C14 Al₂Hf (space group P6₃/mmc, hexagonal) by r²SCAN → lattice parameter a 5.222 angstrom, unit cell dimension c 8.652 angstrom, mass per unit volume 7.557 g/cm³, ⟨dNN⟩ 2.738 angstrom, minimum distance between any two atoms 2.548 angstrom [measured: a = 5.23, c = 8.651 Å (Zn2Mg type), density 7.532 g/cm³ (X-ray)]